a-SiO₂ with an OH site density of 4.1 sites/nm², reaction O-H* + MoO2Cl2 → O-MoO2Cl* + HCl at a full inhibitor layer of (3-aminopropyl)triethoxysilane (bound by APTES + H* → SiC7H18NO2* + C2H6O; 1.4 per nm²), less one molecule per cell,, 1.45 nm² supercell, gas pressure 10 Pa by transition-state theory on rev-vdW-DF2//r2SCAN+rVV10 (remark: not checked against measurements; one patch of a glass that a learned potential made; the slab has a lower form; with estimated vibrations) -> Arrhenius activation energy of the reaction from the adsorbed state at 400 °C 1.17 eV, lg(k/s⁻¹) for the reaction starting from the adsorbed state, 400 °C 4.5, log10 of the reverse rate constant in s⁻¹ at 400 °C 8.4, log10 of the fraction of impinging molecules that react at 400 °C -7.0
clean Cu(111), reaction HfCp(NMe2)3 → C11H22HfN3* + H* (by C-H scission; HfCp(NMe2)3 = (cyclopentadienyl)tris(dimethylamido)hafnium) at a full inhibitor layer of pyrrole (bound by pyrrole → C4H4N* + ½ H2; 4.0 per nm²), 1.48 nm² supercell, gas pressure 10 Pa by transition-state theory on optB88-vdW//r2SCAN+rVV10 (remark: not checked against measurements; an unconfirmed saddle; the inhibitors move aside, over an unknown barrier; with estimated vibrations) -> Arrhenius activation energy of the reaction from the adsorbed state at 250 °C 0.91 eV, lg(k/s⁻¹) for the reaction starting from the adsorbed state, 250 °C 4.0, log10 of the fraction of impinging molecules that react at 250 °C -5.3
amorphous Al2O3 with 7.2 OH per nm², reaction O-H* + Si(nPr)Cl3 → O-Si(nPr)Cl2* + HCl (Si(nPr)Cl3 = trichloro(propyl)silane), 1.11 nm² cell, gas at 10 Pa by transition-state theory on optB88-vdW//r2SCAN+rVV10 (remark: r2SCAN+rVV10 missed its lab check on sticking probabilities; includes a surface proton's move; one patch of a glass that a learned potential made; other bonds change too; the slab has a lower form) -> Arrhenius activation energy of the reaction from the adsorbed state at 250 °C 0.09 eV, lg(k/s⁻¹) for the reaction starting from the adsorbed state, 250 °C 11.6
a-Ta₂O₅ with an OH site density of 4.7 sites/nm², reaction O-H* + HfCl4 → O-HfCl3* + HCl at a full inhibitor layer of aniline (bound by aniline + OH* → C6H6N* + H2O; 3.9 per nm²), less one molecule per cell,, 1.27 nm² supercell, gas pressure 10 Pa by transition-state theory on ωB97M-V//r2SCAN+rVV10 (remark: not checked against measurements; one patch of a glass that a learned potential made; the slab has a lower form; with estimated vibrations) -> Arrhenius activation energy of the reaction from the adsorbed state at 250 °C 1.01 eV, lg(k/s⁻¹) for the reaction starting from the adsorbed state, 250 °C 3.4, log10 of the reverse rate constant in s⁻¹ at 250 °C 7.6, log10 of the fraction of impinging molecules that react at 250 °C -1.8
amorphous Si₃N₄, surface groups: 4.3 NH₂/nm² + 4.3 NH/nm², reaction N-H* + Hf(NMe2)4 → N-Hf(NMe2)3* + HNMe2 (Hf(NMe2)4 = tetrakis(dimethylamido)hafnium) at a full inhibitor layer of butylamine (bound by BuNH2 → C4H11N*; 1.7 per nm²), less one molecule per cell,, 1.16 nm² supercell, gas pressure 10 Pa by transition-state theory on optB88-vdW//r2SCAN+rVV10 (remark: not checked against measurements; its edge-sharing tetrahedra may be unusually reactive; one patch of a glass that a learned potential made; the slab has a lower form; with estimated vibrations) -> Arrhenius activation energy of the reaction from the adsorbed state at 250 °C 0.38 eV, lg(k/s⁻¹) for the reaction starting from the adsorbed state, 250 °C 9.4, log10 of the fraction of impinging molecules that react at 250 °C -0.1
clean W(110), reaction [C4H11O3P]* + Mo(PhEt)2 → [C4H11O3P]Mo(PhEt)* + PhEt (Mo(PhEt)2 = bis(ethylbenzene)molybdenum) at a full inhibitor layer of butylphosphonic acid (bound by BuPO3H2 → PC4H10O3* + ½ H2; 5.4 per nm²), 1.48 nm² supercell, gas pressure 10 Pa by transition-state theory on rev-vdW-DF2//r2SCAN+rVV10 (remark: not checked against measurements; from a constrained structure, not a true saddle; with estimated vibrations) -> Arrhenius activation energy of the reaction from the adsorbed state at 250 °C 6.81 eV, lg(k/s⁻¹) for the reaction starting from the adsorbed state, 250 °C -53.9, log10 of the fraction of impinging molecules that react at 250 °C -68.0
amorphous HfO2 with 6.7 OH per nm², reaction benzaldehyde → benzaldehyde* (bound by its C and its O), 1.19 nm² cell, gas at 10 Pa by transition-state theory on ωB97M-V//r2SCAN+rVV10 (remark: r2SCAN+rVV10 missed its lab check on sticking probabilities; one patch of a glass that a learned potential made) -> Arrhenius activation energy of the reaction from the adsorbed state at 250 °C 0.64 eV, lg(k/s⁻¹) for the reaction starting from the adsorbed state, 250 °C 6.1, log10 of the reverse rate constant in s⁻¹ at 250 °C 11.9, log10 of the forward rate per site in s⁻¹ at 250 °C, ignoring the reverse reaction 4.3
bare tetragonal W2N(001), of the β-Mo2N type, reaction RuO4 → RuO3* + O*, 1.46 nm² supercell, gas pressure 10 Pa by transition-state theory on optB88-vdW//r2SCAN+rVV10 (remark: r2SCAN+rVV10 missed its lab check on sticking probabilities; a higher saddle may lie on the way; its electronic state is in doubt; other bonds change too; the saddle may be that of another motion; the slab has a lower form) -> Arrhenius activation energy of the reaction from the adsorbed state at 250 °C 0.86 eV, lg(k/s⁻¹) for the reaction starting from the adsorbed state, 250 °C 5.4, log10 of the forward rate per site in s⁻¹ at 250 °C, ignoring the reverse reaction 4.2
Si(100)-(2×1):H with one H per dimer atom, reaction Si-H* + SiCl4 → Si-Cl* + SiHCl3, 1.18 nm² supercell, gas pressure 10 Pa by transition-state theory on ωB97M-V//r2SCAN+rVV10 (remark: r2SCAN+rVV10 missed its lab check on sticking probabilities) -> Arrhenius activation energy of the reaction from the adsorbed state at 250 °C 1.76 eV, lg(k/s⁻¹) for the reaction starting from the adsorbed state, 250 °C -5.0, log10 of the reverse rate constant in s⁻¹ at 250 °C -5.7, log10 of the fraction of impinging molecules that react at 250 °C -17.8
clean Co(0001), reaction [C2H5O]* + HfCl4 → Cl* + [C2H5O]HfCl3 at a full inhibitor layer of ethanol (bound by EtOH → C2H5O* + ½ H2; 5.4 per nm²), 1.47 nm² supercell, gas pressure 10 Pa by transition-state theory on optB88-vdW//r2SCAN+rVV10 (remark: not checked against measurements; a lower path may exist; from a constrained structure, not a true saddle; the top may be a constrained point on the way into the layer; with estimated vibrations) -> Arrhenius activation energy of the reaction from the adsorbed state at 250 °C 0.88 eV, lg(k/s⁻¹) for the reaction starting from the adsorbed state, 250 °C 4.8, log10 of the reverse rate constant in s⁻¹ at 250 °C -0.9, log10 of the fraction of impinging molecules that react at 250 °C -8.1
clean Ru(0001), reaction HfCl4 → HfCl3* + Cl* at a full inhibitor layer of trimethoxy(propyl)silane (bound by Si(nPr)(OMe)3 → SiC6H15O3* + ½ H2; 1.9 per nm²), less one molecule per cell,, 1.57 nm² supercell, gas pressure 10 Pa by transition-state theory on r2SCAN+rVV10 (remark: not checked against measurements; with estimated vibrations) -> Arrhenius activation energy of the reaction from the adsorbed state at 250 °C 0.35 eV, log₁₀ of the Arrhenius prefactor for the surface reaction starting from the adsorbed state, in s⁻¹, at 250 °C 13.1, lg(k/s⁻¹) for the reaction starting from the adsorbed state, 250 °C 9.7, log10 of the reverse rate constant in s⁻¹ at 250 °C 11.9, log10 of the forward rate per site in s⁻¹ at 250 °C, ignoring the reverse reaction 4.1
a-TiO₂ with an OH site density of 4.1 sites/nm², reaction O-H* + HfCl4 → O-HfCl3* + HCl at a full inhibitor layer of acetylacetone (enol) (bound by Hacac + OH* → C5H7O2* + H2O; 2.0 per nm²), less one molecule per cell,, 1.46 nm² supercell, gas pressure 10 Pa by transition-state theory on rev-vdW-DF2//r2SCAN+rVV10 (remark: not checked against measurements; one patch of a glass that a learned potential made; with estimated vibrations) -> Arrhenius activation energy of the reaction from the adsorbed state at 250 °C 0.71 eV, lg(k/s⁻¹) for the reaction starting from the adsorbed state, 250 °C 6.3, log10 of the reverse rate constant in s⁻¹ at 250 °C 7.1, Arrhenius activation energy of the gaseous product's desorption step, 250 °C 0.33 eV, log10 k in s⁻¹ for the product desorption step at 250 °C 12.6, log10 of the fraction of impinging molecules that react at 250 °C 0.0
clean Mo(110), reaction Hf(NMe2)4 → C8H23HfN4* + H* (by C-H scission; Hf(NMe2)4 = tetrakis(dimethylamido)hafnium) at a full inhibitor layer of acetylacetone (enol) (bound by Hacac → C5H7O2* + ½ H2; 3.3 per nm²), less one molecule per cell,, 1.54 nm² supercell, gas pressure 10 Pa by transition-state theory on rev-vdW-DF2//r2SCAN+rVV10 (remark: not checked against measurements; from a constrained structure, not a true saddle; with estimated vibrations) -> Arrhenius activation energy of the reaction from the adsorbed state at 250 °C 0.66 eV, lg(k/s⁻¹) for the reaction starting from the adsorbed state, 250 °C 2.7, log10 of the reverse rate constant in s⁻¹ at 250 °C 5.7, log10 of the fraction of impinging molecules that react at 250 °C -11.1
hydroxylated m-ZrO₂(1̄11) surface (4.5 bridging OH/nm²), reaction O-H* + Hf(NMe2)4 → O-Hf(NMe2)3* + HNMe2 (Hf(NMe2)4 = tetrakis(dimethylamido)hafnium) at a full inhibitor layer of (dimethylamino)trimethylsilane (bound by SiMe3(NMe2) + H* → SiC3H9* + C2H7N; 3.0 per nm²), less one molecule per cell,, 1.33 nm² supercell, gas pressure 10 Pa by transition-state theory on rev-vdW-DF2//r2SCAN+rVV10 (remark: not checked against measurements; with estimated vibrations) -> Arrhenius activation energy of the reaction from the adsorbed state at 250 °C 0.43 eV, lg(k/s⁻¹) for the reaction starting from the adsorbed state, 250 °C 9.0, log10 of the reverse rate constant in s⁻¹ at 250 °C 9.2, log10 of the fraction of impinging molecules that react at 250 °C -10.2
bare TiN(100), reaction RuCp2 → C10H9Ru* + H* (by C-H scission, with the H going to the surface's N; RuCp2 = bis(cyclopentadienyl)ruthenium) at a full inhibitor layer of butanethiol (bound by BuSH → C4H9S* + ½ H2; 5.6 per nm²), less one molecule per cell,, 1.78 nm² cell, gas at 10 Pa by transition-state theory on rev-vdW-DF2//r2SCAN+rVV10 (remark: not checked against measurements; a higher saddle may lie on the way; an unconfirmed saddle; other bonds change too; the reference layer relaxed to a lower form; with estimated vibrations) -> Arrhenius activation energy of the reaction from the adsorbed state at 250 °C 3.76 eV, lg(k/s⁻¹) for the reaction starting from the adsorbed state, 250 °C -23.5, log10 of the reverse rate constant in s⁻¹ at 250 °C 5.3, log10 of the forward rate per site in s⁻¹ at 250 °C, ignoring the reverse reaction -32.2
Cu₂O(100) with a bridging OH density of 5.6 nm⁻², as a model of the native oxide on Cu, reaction Ru(EtCp)2 → C14H17Ru* + H* (by C-H scission, and then H2O leaves to the gas; Ru(EtCp)2 = bis(ethylcyclopentadienyl)ruthenium) at a full inhibitor layer of acetylacetone (enol) (bound by Hacac + OH* → C5H7O2* + H2O; 2.8 per nm²), 1.43 nm² supercell, gas pressure 10 Pa by transition-state theory on r2SCAN+rVV10 (remark: not checked against measurements; with estimated vibrations) -> Arrhenius activation energy of the reaction from the adsorbed state at 250 °C 2.69 eV, log₁₀ of the Arrhenius prefactor for the surface reaction starting from the adsorbed state, in s⁻¹, at 250 °C 14.0, lg(k/s⁻¹) for the reaction starting from the adsorbed state, 250 °C -11.9, log10 of the reverse rate constant in s⁻¹ at 250 °C 7.3, Arrhenius activation energy of the gaseous product's desorption step, 250 °C 1.53 eV, log10 of the prefactor of desorption of the gaseous product in s⁻¹ at 250 °C 16.5
amorphous MoO₃, OH coverage 4.1 nm⁻² (native MoOx model), reaction O-H* + Ru(tmm)(CO)3 → O-Ru(CO)3(tmm·H)* (Ru(tmm)(CO)3 = tricarbonyl(trimethylenemethane)ruthenium) at a full inhibitor layer of 3-hexyne (bound by hexyne + H* → C6H11*; 2.7 per nm²), less one molecule per cell,, 1.46 nm² supercell, gas pressure 10 Pa by transition-state theory on HSE06-D3(BJ)//r2SCAN+rVV10 (remark: not checked against measurements; a surface atom is drawn up, over an unknown barrier; an unconfirmed saddle; one patch of a glass that a learned potential made; with estimated vibrations) -> Arrhenius activation energy of the reaction from the adsorbed state at 250 °C 1.68 eV, lg(k/s⁻¹) for the reaction starting from the adsorbed state, 250 °C -3.5, log10 of the reverse rate constant in s⁻¹ at 250 °C 0.4, log10 of the forward rate per site in s⁻¹ at 250 °C, ignoring the reverse reaction -10.1
amorphous WO3 with 4.1 OH per nm² (a model of tungsten's native oxide), reaction Ru(C6H6)(chd) → Ru(C6H6)* + chd (Ru(C6H6)(chd) = (benzene)(1,3-cyclohexadiene)ruthenium), 1.46 nm² cell, gas at 10 Pa by transition-state theory on r2SCAN+rVV10 (remark: this method missed its lab check on sticking probabilities; a lower path may exist; from a constrained structure, not a true saddle; its electronic state is in doubt; may be too low, as electrons probably enter the slab's coarsely sampled conduction band; one patch of a glass that a learned potential made; with estimated vibrations) -> Arrhenius activation energy of the reaction from the adsorbed state at 250 °C 1.61 eV, log₁₀ of the Arrhenius prefactor for the surface reaction starting from the adsorbed state, in s⁻¹, at 250 °C 12.7, lg(k/s⁻¹) for the reaction starting from the adsorbed state, 250 °C -2.8, log10 of the fraction of impinging molecules that react at 250 °C -12.6